Calculated properties

r2SCAN+rVV10 run on Mg3Te2Se (Cc, no. 9) finished: pressure derivative of the band gap = 105 meV/GPa, calculated band gap volume deformation potential = -4.46 eV, calculated direct-gap volume deformation potential aV = -4.46 eV, B = 42.3 GPa
r2SCAN+rVV10 run on Th3P4-type Th3As4 finished: pressure derivative of the band gap = -16.5 meV/GPa, calculated band gap volume deformation potential = 1.73 eV, calculated direct-gap volume deformation potential aV = 0.34 eV, B = 105 GPa